DFT results

tetragonal NbRe4 [I4/mmm, No. 139] by MS-B86bl -> N(E) within ~0.2 eV of E_F 0.869 states/eV per atom
Ti2Ge [I4/mmm] by LDA -> N(E) within ~0.2 eV of E_F 0.693 states/eV per atom, average Fermi velocity 2.233 10⁵ m/s
rhombohedral Ta2V2W3 [R-3m, No. 166] by LDA -> N(E) within ~0.2 eV of E_F 0.999 states/eV per atom
tetragonal Pd2CuIn [I4/mmm, No. 139] by r²SCAN -> N(E) within ~0.2 eV of E_F 0.237 states/eV per atom, average Fermi velocity 10.69 10⁵ m/s, directionally averaged bare plasma frequency 7.046 eV, bare in-plane plasma frequency ω_p,ab 6.154 eV, ω_p ∥ c 8.556 eV, direction-averaged resistivity scaling figure of merit (ρ_0λ) 11.11 10⁻¹⁶ Ω m²
tetragonal CuZnHgBO4 [I-4, No. 82] by GGA-PBEsol -> N(E) within ~0.2 eV of E_F 0.477 states/eV per atom, spin polarization near the Fermi level -49.15 %, largest single-site spin moment (m_max) 0.104 μ_B
YPd [Cmcm] by WC -> N(E) within ~0.2 eV of E_F 0.672 states/eV per atom, average Fermi velocity 4.913 10⁵ m/s
tetragonal Nb3Mo2Ru [P4/mmm, No. 123] by TPSS -> N(E) within ~0.2 eV of E_F 0.734 states/eV per atom
Cu3Au-type VPt3, -1% uniaxial strain along [111] by MN15-L -> N(E) within ~0.2 eV of E_F 1.004 states/eV per atom, spin polarization near the Fermi level 68.12 %, largest single-site spin moment (m_max) 2.040 μ_B; vs expt.: unstrained VPt3 (phase not stated): ordered moment 1 μB (for V, 1.7 K, atomically ordered)
monoclinic HfNbMo2 [Pm, No. 6] by LDA -> N(E) within ~0.2 eV of E_F 0.933 states/eV per atom, average Fermi velocity 4.683 10⁵ m/s
monoclinic Re2S3Te [Pm, No. 6] by r²SCAN+rVV10 -> N(E) within ~0.2 eV of E_F 0.296 states/eV per atom
hexagonal ScNiGe [P6_3mc, No. 186] by WC -> N(E) within ~0.2 eV of E_F 0.662 states/eV per atom
trigonal VNb3C2P2 [P3m1, No. 156] by HSE -> N(E) within ~0.2 eV of E_F 0.295 states/eV per atom
TiTaCu [P4/nmm] by WC -> N(E) within ~0.2 eV of E_F 0.948 states/eV per atom
Sr2PtP [Amm2] by SCAN -> N(E) within ~0.2 eV of E_F 0.563 states/eV per atom, average Fermi velocity 3.055 10⁵ m/s
trigonal Sn3Ge2Si3 [P3m1, No. 156] by SCAN+rVV10 -> N(E) within ~0.2 eV of E_F 0.157 states/eV per atom
tetragonal CdAgPt2In2 [P-4m2, No. 115] by vdW-DF-cx -> N(E) within ~0.2 eV of E_F 0.439 states/eV per atom